Calculated properties

B3LYP-D4/C-PCM gives the third intermediate in the aqueous cleavage of the Si-O bond of SiF3-OSi(OH)F2 (a cluster model of SiO2) by HF with H3O⁺ (3 further explicit waters, etchant at 1 mol/L, its parts already together, associative path; at this point: adduct) a Si–O distance to the leaving group of 2.020 Å.
ωB97X-D3(BJ) gives the [Si(CH₃)₃(OCH₃)···SiF(OSiH₃)₃]‡ transition state on the gas-phase pathway to SiF(CH₃)₃ + Si(OCH₃)(OSiH₃)₃ (singlet path; second reactant: a molecular model of a fluoride; surface modeled: silica) a d(Si–O) of the breaking bond of 2.02 Å, a MBO(Si–O) for the breaking bond of 0.44, a d(Si–F) of the breaking bond of 2.16 Å, a MBO(Si–F) for the breaking bond of 0.27, a forming Si–F bond length of 1.80 Å and a Mayer bond order of the forming Si-F bond of 0.63.